Crystal, Case, Method, Remark, Initial-state In 1s core-level binding energy shift relative to the In average in the defect-free film [eV], Change in the atom's initial-state In 1s binding energy on introducing the defect [eV]
low-density a-InGaZnO4 (ρ = 5.53 g/cm³), "In atom (bonded to 6 O; 2.69 Å from the defect) at interstitial H (charge +1; as a hydroxyl; nearest metals Zn at 2.4 Å, Zn at 2.4 Å, Zn at 2.4 Å, Ga at 2.4 Å and In at 2.7 Å)", DFT-r2SCAN, "not checked against measurements; a learned potential made the glass; without the cell's charged background, about 0.2 eV higher per unit of positive charge; with the core hole its sign may differ", 0.42, 0.09